r²SCAN gives Mo26Au (Im-3m) (no spin) a volume of 15.7 Å3/atom.